α-aluminum fluoride [R-3c, rhombohedral]
functional: PET-OMAD-S (machine-learned potential)
elastic constant C44: 64.40 GPa
highest zone-centre vibration of the computed cell: 686.3 cm⁻¹
Poisson's ratio (Hill average): -0.022
longitudinal speed of sound in a polycrystal: 5.996 km/s
transverse speed of sound in a polycrystal: 4.284 km/s
elastic Debye temperature: 617.3 K

Cu2ZnSnSe3Te [Cm]
functional: PET-MAD-S 1.6 (machine-learned potential)
formation energy: -0.42 eV/atom

Zn2Ga3ScO8 [R-3m]
functional: SevenNet-0 (machine-learned potential)
formation energy: -2.07 eV/atom

Ti3W2Ru [P4/mmm, tetragonal]
functional: TPSS
volume: 15.2 Å³/atom

Hg2Cd4SeTe5 [P3m1, trigonal]
functional: PBEsol
remark: doubtful
lattice thermal conductivity across the c axis at 300 K: 1.833 W/(m K)

TaNbSi [Fmmm, orthorhombic]
functional: PBEsol
density of states within about 0.2 eV of the Fermi level: 0.626 states/eV per atom
shear modulus (Hill average): 110.6 GPa
Young's modulus (Hill average): 283.2 GPa
Poisson's ratio (Hill average): 0.281
longitudinal speed of sound in a polycrystal: 5.875 km/s
transverse speed of sound in a polycrystal: 3.244 km/s

ordered Cd0.25Zn0.75Se0.75Te0.25 [P3m1, trigonal]
functional: LDA
volume: 24.0 Å³/atom

L10 NiFe [P4/mmm, tetragonal], +1.5% biaxial strain in the (110) plane, other dimensions held
functional: SevenNet-l3i5 (machine-learned potential)
energy relative to the unstrained cell: 7.379 meV/atom
mean in-plane stress, positive in tension: 6.862 GPa

NbNi6Ga [P-6m2]
functional: LDA
formation energy: -0.30 eV/atom

RbLi2SbBr6 [R-3, rhombohedral], +0.8% biaxial strain in the (0001) plane
functional: MS2
theoretical band gap: 3.12 eV

YAlPAs [R3m, rhombohedral]
functional: MS1
hole mass (harmonic mean over directions): 0.389 m_e

GaNbO4 (gallium niobate) [Pnc2, orthorhombic]
functional: RPA@r²SCAN
energy relative to the C2/m structure: 8.68 meV/atom

K3TeO3F3 [R3, rhombohedral]
functional: HSE06
theoretical band gap: 4.73 eV

Ti3Mo2Pd [P4/mmm, tetragonal]
functional: HSE06
remark: doubtful: it includes the strain energy of another functional's geometry
formation energy: -0.29 eV/atom

MgP2O6 [C2/m]
functional: r²SCAN+D3(BJ)
lowest optical phonon at the zone centre (negative if imaginary): -281.9 cm⁻¹
mean electronic relative permittivity: 2.720
long-wavelength refractive index (mean over directions): 1.649
expt.: MgP2O6 (amorphous): refractive index 1.4974 (at 546.06 nm, melt-quenched glass)

NaLuTe2 [R-3m]
functional: r²SCAN+D3(BJ)
remark: doubtful: it includes the strain energy of another functional's geometry
formation energy: -1.51 eV/atom

Ca2CdO3 [P-3m1], on the lattice of Ca2MgO3
functional: r2SCAN
static dielectric constant: 11.5

KPN2 [Fd-3m, cubic]
functional: PET-OMat-S (machine-learned potential)
formation energy: -0.57 eV/atom

Na3ReO4 [I-42m, tetragonal]
functional: HSE06
theoretical smallest direct gap: 3.183 eV

Ti2CAs [P63/mmc, hexagonal]
functional: LDA (VWN)
theoretical band gap: 0.00 eV

ordered CuScS0.5Te1.5 [C2, monoclinic], +1% biaxial strain in the (100) plane
functional: PBEsol
volume: 22.5 Å³/atom

SnPbF2Br2 [Pm, monoclinic]
functional: LDA
volume: 24.4 Å³/atom

ordered Zn0.2Cd0.8S0.2Se0.8 [Imm2, orthorhombic], +1.5% shear strain between [100] and [010]
functional: r2SCAN
energy relative to the unstrained cell: 0.196 meV/atom
shear stress: 0.156 GPa

TiMoAlN [P-6m2, hexagonal]
functional: PBEsol
remark: without LO-TO splitting
highest zone-center phonon frequency: 606 cm-1